{"compound": "discandium trisulfide", "space_group": "#60", "expt.": "Sc2S3 (Fddd): band gap 2.8 eV", "method": "vdW-DF-C09", "calculated band gap [eV]": 1.20}
{"compound": "TiW2RuN2", "space_group": "Imm2", "method": "HISS", "calculated band gap [eV]": 0.00}
{"compound": "PbF3", "space_group": "#225", "system": "on the lattice of SnF3", "method": "DD-RSH-CAM", "calculated band gap [eV]": 4.17}
{"compound": "TiRe2Mo", "space_group": "Fm-3m", "method": "DFT (PBEsol)", "calculated band gap [eV]": 0.00}
{"compound": "MnGa2SO3", "space_group": "P1", "method": "hybrid DFT (HSE06)", "remark": "not the ground state", "calculated band gap [eV]": 2.74}
{"compound": "Zr5Nb", "space_group": "#12", "method": "hybrid DFT (HSE06)", "calculated band gap [eV]": 0.00}
{"compound": "KScO2", "space_group": "#194", "system": "on the lattice of RbScO2", "method": "DD-RSH-CAM", "calculated band gap [eV]": 6.74}
{"compound": "Ti2FeH2", "space_group": "#139", "method": "HISS", "calculated band gap [eV]": 0.00}
{"compound": "magnesium selenide", "space_group": "#136", "expt.": "MgSe (zinc blende, F-43m): band gap 4.05 eV (300 K)", "method": "GAM", "calculated band gap [eV]": 2.48}
{"compound": "In4Si3GeO14", "space_group": "#166", "method": "r2SCAN+D3(BJ)-ATM", "calculated band gap [eV]": 2.52}
{"compound": "LaScNi2Sn2", "space_group": "P-3m1", "method": "DFT (r2SCAN)", "calculated band gap [eV]": 0.00}
{"compound": "rocksalt zinc monoxide", "system": "+1.5% uniaxial strain along [001], other dimensions held", "expt.": "unstrained ZnO (phase not stated): band gap 3.2 eV (probably optical gap)", "method": "GW (G0W0 from HSE06)", "remark": "doubtful: the differences between the cells may be largely numerical noise or rounding", "calculated band gap [eV]": 3.06}
{"compound": "BaAlInO4", "space_group": "#173", "method": "HISS+SOC", "calculated band gap [eV]": 4.89}
{"compound": "BaIrPdO6", "space_group": "P312", "system": "-0.8% biaxial strain in the (0001) plane", "method": "hybrid DFT (HSE06)", "calculated band gap [eV]": 1.53}
{"compound": "RhAu2Zn4", "space_group": "#139", "method": "sX-LDA", "calculated band gap [eV]": 0.00}
{"compound": "MgCd2Se3", "space_group": "#186", "method": "evGW0@PBEsol", "calculated band gap [eV]": 2.02}